First-principles data

| crystal | space group | system | theory | remark | germanium-73 hyperfine tensor eigenvalue closest to zero [MHz] | germanium-73 hyperfine tensor eigenvalue with the middle absolute value [MHz] | germanium-73 hyperfine interaction along the principal axis of strongest coupling [MHz] |
|---|---|---|---|---|---|---|---|
| diamond-cubic Ge | Fd-3m | Au on Ge's site, at the measured lattice, charge -2, spin 1/2, about Cs symmetry, nucleus: Ge with 4 Ge at 2.45 to 2.46 Å, 7.94 Å from the atom with the most spin, mean of 2 alike | HSE06 hybrid DFT | sensitive to the k-mesh; the isotropic part lacks core polarization | -7.43 | -7.64 | -11.7 |
| α-quartz GeO2 | P3121 | Al on Ge's site, charge 0, spin 1/2, about C1 symmetry, nucleus: Ge with 4 O at 1.72 to 1.75 Å, 3.97 Å from the atom with the most spin | HSE06 hybrid DFT | HSE06, which gave the structure, may spread the hole too far; the isotropic part lacks core polarization | 3.63 | 3.91 | 4.01 |
| alpha-quartz SiO2 | P3221 | Ge on Si's site next to Hf on Si's site, charge -1, spin 1/2, about C1 symmetry, nucleus: Ge with 4 O at 1.79 to 1.96 Å, part of the defect and with the most spin | HSE06 hybrid DFT | a lower, rearranged state exists; the isotropic part lacks core polarization | -767 | -769 | -818 |
| diamond (carbon) | - | defect pair of substitutional Ge and substitutional O, charge +1, spin 1/2, about Cs symmetry, nucleus: Ge with 1 O at 1.77 Å and 3 C at 1.77 to 1.78 Å, part of the defect, 2.73 Å from the atom with the most spin | HSE06 hybrid DFT | the isotropic part lacks core polarization | 0.58 | 1.25 | 1.66 |
| tetragonal HfSiO₄ (hafnium(IV) silicate) | I4₁/amd | Hf-site Ge, charge +1, spin 1/2, about C1 symmetry, nucleus: Ge with 6 O at 1.89 to 2.01 Å, part of the defect, 2.91 Å from the atom with the most spin | HSE06 hybrid DFT | the isotropic part lacks core polarization | -0.50 | -0.60 | -0.67 |